First-principles data

When rhombohedral AgSn2SeS3 (R-3m) is calculated with r2SCAN+rVV10, the bulk modulus is 42 GPa.
When orthorhombic ZrTi2Cu intermetallic (Immm) is calculated with r2SCAN meta-GGA, the plasma frequency is 3.45 eV, the rms Fermi velocity is 2.94 ×10⁵ m/s, the resistivity times mean free path is 12.9 ×10⁻¹⁶ Ω m², the lowest plasma frequency is 3.04 eV, the highest plasma frequency is 3.95 eV and the resistivity times mean free path along best axis is 10.2 ×10⁻¹⁶ Ω m².
When a Nb-on-Li antisite defect (Nb_Li) in triclinic potassium lithium niobium oxide KLi4NbO5 (P-1) (site multiplicity 2, Wyckoff letter i, coordinates 0.39, 0.66, 0.11) is calculated with r2SCAN with HSE06 band edges (remark: further charges may be stable), the transition level above valence band (+4/+3) is 3.20 eV, the transition level below conduction band (+4/+3) is 2.39 eV, the transition level above valence band (+3/+1) is 3.52 eV, the transition level below conduction band (+3/+1) is 2.08 eV, the transition level above valence band (+1/0) is 4.11 eV and the transition level below conduction band (+1/0) is 1.48 eV.
We ran r2SCAN meta-GGA on triclinic LiPbP3O9 (P-1) (T = 300 K) and found that its four phonon percent of heat carrying phonons scattering is 10 and its tunnelling percent of conductivity is 27.
We ran r2SCAN meta-GGA on hexagonal strontium iridium germanide SrIrGe (P6_3/mmc) and found that its daylight through a 10 nm film is 31 %.
When Cs2AgF6 (I4/mmm) is calculated with HSE06 hybrid DFT, the sizes of the largest moments within atomic spheres (Ag) is 0.37 μB and the sizes of the largest moments within atomic spheres (F) is 0.24 μB.
We ran r2SCAN with HSE06 band edges on Nb on W's site in double perovskite Ba2MgWO6 (Fm-3m) (in the growth that favours it most) and found that its formation energy with Fermi level at valence band top (charge 0) is 0.98 eV and its formation energy with Fermi level at valence band top (charge -1) is 2.00 eV.
We ran r2SCAN+rVV10 on tetragonal LaAuBi2 intermetallic (P4/nmm) and found that its quadrupole coupling size (Au) is 49.4 MHz and its highest NQR line (Au) is 24.7 MHz.
When rhombohedral calcium technetium oxide Ca3TcO6 (R-3) is calculated with r2SCAN shifted to the HSE06 gap, the direct absorption at 589 nm is 12 per μm.
When Cs8Br4Cl3 (C2/m) is calculated with r2SCAN+rVV10, the electron mass (along b) is 0.64 m_e, the electron mass (along a) is 0.64 m_e and the electron mass (normal to the ab plane) is 16 m_e.
When rhombohedral barium gold indium silicide Ba2Au6InSi (R-3m) is calculated with r2SCAN meta-GGA, the field gradient Vzz (Au) is -19.1 ×10²¹ V/m² and the field gradient's asymmetry (Au) is 0.11.
When the 197Au Mössbauer spectrum of Mg4Rh2AgAu (R-3m) is calculated with r2SCAN meta-GGA, the quadrupole splitting (Au) is 0.01 mm/s.
We ran r2SCAN meta-GGA on Bi3(TeO6)(BO3) (P63) and found that its rms displacement along one axis at 0 K (Bi) is 0.032 Å, its rms displacement along one axis at 0 K (B) is 0.054 Å, its rms displacement along one axis at 0 K (Te) is 0.030 Å and its rms displacement along one axis at 0 K (O) is 0.060 Å.
When tetragonal Sr3Ag intermetallic (P4/mmm) is calculated with r2SCAN meta-GGA, the states at the Fermi level per eV per atom of its element (Sr 4d) is 0.52 and the states at the Fermi level per eV per atom of its element (Ag 4d) is 0.022.
When Nb6MoIr (Amm2) is calculated with r2SCAN meta-GGA, the quadrupole coupling size (Ir) is 75.1 MHz and the highest NQR line (Ir) is 40.1 MHz.
We ran r2SCAN with HSE06 band edges on a Hf-site vacancy (V_Hf) in tetragonal ordered Hf0.75Zr0.25O2 (I-42m) (4d site at (0, 0.5, 0.25), at the chemical potential limit giving the lowest defect formation energy) (remark: From another starting structure this defect rearranged the whole cell, so a lower form exists, its energies are upper limits, and its levels may be wrong) and found that its formation energy with Fermi level in mid gap is 0.56 eV.
When Cr3Si on AlGaN2(0001) is calculated with r2SCAN meta-GGA, the interface energy is 2.47 J/m².
We ran r2SCAN+rVV10 on hexagonal barium platinum gold arsenide Ba2PtAuAs2 (P-6m2) and found that its quadrupole coupling size (Au) is 566 MHz and its highest NQR line (Au) is 283 MHz.
We ran r2SCAN meta-GGA on orthorhombic MgAuZn4 intermetallic (Cmcm) and found that its quadrupole coupling size (Au) is 194 MHz and its highest NQR line (Au) is 97.6 MHz.
When orthorhombic rubidium potassium platinum oxide RbKPt2O4 (Amm2) is calculated with r2SCAN + SOC, the magnetic anisotropy constant is 0.91 MJ/m³ and the magnetic anisotropy energy is 0.94 meV per magnetic atom.
When monoclinic silver tantalum oxide AgTa2O6 (C2/m) is calculated with r2SCAN shifted to the HSE06 gap, the refractive index at 589 nm is 4.92.
When Rb4RuO5 (C2) is calculated with r2SCAN shifted to the HSE06 gap, the birefringence at 589 nm is 0.233.
When orthorhombic rubidium copper tantalum telluride RbCu2TaTe4 (Ama2) is calculated with r2SCAN + SOC (remark: The undoped crystal's own electrons and holes change the coefficient by 10 μV/K or more up to 10¹⁸ per cm³ at 900 K, and the second set's often at heavier doping and lower temperature too. Those values hang on the gap, and on giving electrons and holes the same relaxation time. r2SCAN usually makes a gap too narrow. HSE06 gives these bands a gap of 1.70 eV), the undoped Seebeck coefficient (a, 600 K) is 809 μV/K, the undoped Seebeck coefficient (b, 600 K) is 560 μV/K and the undoped Seebeck coefficient (c, 600 K) is 224 μV/K.
When electrons in Cu2AlBSe4 (I-4) is calculated with HSE06 + SOC, the Seebeck coefficient at 600 K (doping 1e+18 per cm³) is -532 μV/K, the Seebeck coefficient at 600 K (doping 1e+19 per cm³) is -339 μV/K, the Seebeck coefficient at 600 K (doping 1e+20 per cm³) is -185 μV/K and the Seebeck coefficient at 600 K (doping 1e+21 per cm³) is -96 μV/K.
When the 193Ir Mössbauer resonance in hexagonal Ir2ZrSn intermetallic (P6_3/mmc) is calculated with r2SCAN meta-GGA, the quadrupole splitting (Ir) is -3.49 mm/s, the field gradient Vzz (Ir) is -22.6 ×10²¹ V/m² and the field gradient's asymmetry (Ir) is 0.00.
When triclinic rubidium plutonium oxide RbPu2O6 (P-1) is calculated with r2SCAN meta-GGA, the formation energy is -2.71 eV/atom.
When monoclinic AgInSeS (Cc) is calculated with GW (G₀W₀@r2SCAN), the calculated band gap is 1.42 eV.
When orthorhombic V6Ru5Pt intermetallic (Immm) is calculated with r2SCAN meta-GGA, the magnetisation is 0.47 T and the spin polarisation at Fermi level is 63 %.
When monoclinic Cu2CdGeTe2Se2 (C2) is calculated with GW (G₀W₀@HSE06), the calculated band gap is 1.00 eV.
When tetragonal gadolinium scandium germanide GdScGe (I4/mmm) is calculated with r2SCAN meta-GGA, the electrons outside the atoms per formula unit is 0.07.
We ran r2SCAN meta-GGA on La4IrSn (P21/m) and found that its field gradient Vzz (Ir) is 19.0 ×10²¹ V/m², its field gradient's asymmetry (Ir) is 0.96, its quadrupole coupling size (Ir) is 375 MHz and its highest NQR line (Ir) is 214 MHz.
We ran HSE06 + SOC on conduction electrons in jervisite (NaScSi2O6) (remark: The electrons are so heavy that they may hop rather than move in bands, which the calculation assumes) and found that its highest power factor over relaxation time (300 K) is 14 ×10¹⁰ W/(m K² s), its highest power factor over relaxation time (600 K) is 21 ×10¹⁰ W/(m K² s) and its highest power factor over relaxation time (900 K) is 22 ×10¹⁰ W/(m K² s).